| crystal | symmetry | case | functional | remark | result |
|---|---|---|---|---|---|
| δ-Ni2Si(100) slab in which one Ni atom 3.8 Å below the Ni-terminated surface is replaced by Pd | - | unit cell with b < a < c | rev-vdW-DF2 | - | signed vertical distance of Pd above the clean slab's top atoms -3.70 angstrom; distance of Pd from the ideal lattice position 0.07 angstrom; Pd–Si NN distance 2.37 angstrom; Pd–Ni NN distance 2.63 angstrom; q_Bader(Pd) -0.76 e; max. host atom displacement 0.14 angstrom |
| clean Pt(111) | - | adsorbed product of the step Ti(NMe2)4 → Ti(NMe2)3* + NMe2*, areal coverage of 0.94 per square nanometer | r²SCAN on r²SCAN+rVV10 geometries | the program warned about the relaxation's electronic state; the product may have lower forms | work function (WF) of the surface with the adsorbed species 3.41 eV |
| amorphous indium gallium oxide with an atomic In:Ga ratio of 1:2 | - | O atom (bonded to 1 In and 2 Ga; 3.69 Å from the defect) at interstitial H (charge -1; as a hydroxyl; nearest metals Ga at 2.5 Å, In at 2.7 Å, Ga at 2.8 Å, Ga at 3.0 Å and In at 3.1 Å) | r²SCAN | not checked against measurements; a learned potential made the glass; metals trap two of the electrons, and in HSE06 such forms are almost never as stable as charge +1; without the cell's charged background, about 0.2 eV higher per unit of positive charge; with the core hole its sign may differ | initial-state contribution to the O 1s binding energy shift from the average over O atoms in the defect-free film -0.32 eV; defect-induced initial-state shift in the O 1s binding energy of the same atom -0.08 eV |
| single hydrogen atom at an oxygen vacancy site in amorphous In-Ga-Mg oxide, cation ratio In:Ga:Mg = 1:1:1 | - | 0 charge state, H–Ga bond lengths 1.60 Å and 2.16 Å, shortest H···O distance 2.53 Å | r²SCAN | a learned potential made the glass | net Bader charge of H -0.47 e |
| aqueous cleavage of the Si-O bond of Si(OSi(OH)3)F2-OSi(OH)3 (a cluster model of SiO2) by water (helped by H3PO4) | - | 3 added explicit waters, c(etchant) = 1 mol/L, along the associative path | PBE0-D3(BJ)/SMD//B3LYP-D4 | this method missed its lab check | ΔG‡(25 °C, largest rise from reactants or any earlier minimum) 56.1 kJ/mol; common logarithm of the transition-state theory (TST) rate per bond per second in 1 molar etchant at 25 °C 3.0 |
| ZrSiO4 | I41/amd, tetragonal | cadmium replacing silicon (CdSi) | r²SCAN | - | Bader charge on Cd for defect charge state q = +2 1.27 e; Bader charge on Cd for defect charge state q = +1 1.27 e; Bader charge on Cd for defect charge state q = -1 1.40 e; Bader charge on Cd for defect charge state q = -2 1.28 e |
| Ge(100)-(2×1):H with one H per dimer atom | - | etch step F2(g) → F (on a further Ge and a further Ge) + F (on the site's neighbour Ge), with the surface's Ge-Ge parted (the first reaction of F2 near the Ge-Ge back bond of (*Ge)2(*GeH)GeF), supercell cross-section 1.28 nm² | RPBE//r²SCAN+rVV10 | not checked against measurements | product energy relative to the separated reactants -4.02 eV |
| Si2Cl6* splitting into 2 SiCl3* on Si-terminated Mo3Si(110) precovered with 8.9 Si per nm² | - | cell cross-section 1.35 nm^2 | optB88-vdW//rev-vdW-DF2 | the same calculation in rev-vdW-DF2 missed its lab check on clean surfaces' barriers; the path may rise further; only an estimate, as no saddle converged | activation energy (Ea) relative to the adsorbed reactant state 0.77 eV; transition-state level on the energy profile, with the gas-phase reactant as zero -0.01 eV |
| CH3CH2I* dissociation to CH3CHI* + H* on N(CH3)2/Mo(110) with 4.5 N(CH3)2 species/nm² | - | cell cross-section 1.12 nm^2 | r²SCAN+rVV10//rev-vdW-DF2 | the same calculation in rev-vdW-DF2 missed its lab check on clean surfaces' barriers; the layer rearranges into a higher form than its reference, and a lower one may exist; the clean surface's value is doubtful; a reactant or product has no intact minimum; further bonds break past the saddle | transition-state energy relative to that on the clean surface, both referenced to the gas phase 2.41 eV |
| one boron atom introduced into the amorphous Ti60Ni40 structure | - | in one cell, at the highest saddle of the easiest endless path, with nearby atoms Ni 1.96, Ni 2.10, Ti 2.18, Ti 2.26, Ti 2.28, Ti 2.44, Ti 2.51 Å away | r²SCAN | a learned potential made the glass | q_Bader(B) -1.28 e; est. partial vol. of B 9.6 Å^3; B-induced change in total cell magnetization 0.28 μ_B; displacement of the most displaced host atom (Ti) 0.95 angstrom |
| amorphous In-Zn oxide (In:Zn = 1:1) | - | O atom (bonded to 4 Zn at 1.96 to 2.04 Å), defect-free, quenched sample 7 | LAK on r²SCAN geometries | such values missed their lab check; a learned potential made the glass | ¹⁷O quadrupole coupling constant (C_Q) -1.99 MHz |
| one O2 molecule on free-standing nanoporous graphene (one C6 ring removed, 6 edge atoms each passivated by one H) | - | at the physisorption minimum | r²SCAN+rVV10 | - | intramolecular O-O bond length 1.226 angstrom; displacement of the most displaced sheet atom 0.14 angstrom; magnetic moment from the integrated net spin density 2 μ_B |
| Al0.67Sc0.33N in the flat-layer P6_3/mmc-type hexagonal structure (planarity imposed), with Zn on 2.08% and Ti on 2.08% of cation sites | - | 0 GPa, Al30Sc16TiZnN48 quasirandom supercell, single configuration | r²SCAN+rVV10 | - | volume per cation site 21.92 Å^3; c/a 1.250 |
| Al on Ga's site with added H near the interface of amorphous Al2O3 on β-Ga2O3(-201) | - | depth 0.5 Å in β-Ga2O3 (from interface 1) | r²SCAN | one site in one model; not checked against measurements | binding energy (positive if bound) relative to a free H atom (Fermi level at the VBM of β-Ga2O3) 4.64 eV; binding energy (positive if bound) relative to a free H atom (Fermi level at mid-gap of β-Ga2O3) 3.13 eV; binding energy (positive if bound) relative to a free H atom (Fermi level at the CBM of β-Ga2O3) 1.62 eV |
| amorphous HfO2 with 6.7 OH per nm², then modified (OH replaced by Cl: 6.7 per nm²) | - | recoil ejection of HfCl from the surface, kick along the outward normal to the group HfCl as a whole, which has 2 Hf-O and 3 Hf-Cl bonds to the surface and whose Hf lies 2.37 Å below the highest atom, 1.19 nm² cell at 0 K, one trajectory after a recoil of 15.26 eV, the departing fragment being the kicked atoms with any ligands that hung on them, less any that have broken away | r²SCAN molecular dynamics | a learned potential made the glass | restoring force on the departing fragment at 15.14 fs 5.31 eV/Å; restoring force on the departing fragment at 31.43 fs 7.04 eV/Å; restoring force on the departing fragment at 48.28 fs 6.57 eV/Å; restoring force on the departing fragment at 68.64 fs 3.08 eV/Å; restoring force on the departing fragment at 95.64 fs 2.19 eV/Å; restoring force on the departing fragment at 126.54 fs -0.09 eV/Å |
| gas-phase dissociative ionization e⁻ + Te(NH2)(OtBu) → Te(NH2)⁺ + OtBu + 2 e⁻ | - | - | B2GP-PLYP-D3(BJ)//ωB97X-D3(BJ) | not checked against measurements; a ground state's spin is unsure | 0 K thermochemical limit for the reaction 10.52 eV |